Calculations on chalcopyrite-type zinc tin phosphide (temperature: 300, bands: hse06, doping: 20) with Boltzmann transport at a constant relaxation time (r2SCAN's bands fitted to HSE06's, with spin-orbit coupling) yield a Seebeck coefficient with 10²⁰ holes per cm³ at 300 K from the bands alone of 140 μV/K, a conductivity mass with 10²⁰ holes per cm³ at 300 K of 0.46 mₑ, a complexity factor with 10²⁰ holes per cm³ at 300 K of 4.1, a peak power factor with holes at 300 K for 10 fs of 13.5 μW/(cm K²), a peak power factor with holes at 300 K for 10 fs along the best axis of 13.5 μW/(cm K²) and a ratio of the best axis's peak power factor with holes at 300 K to the worst axis's at that doping of 1.0.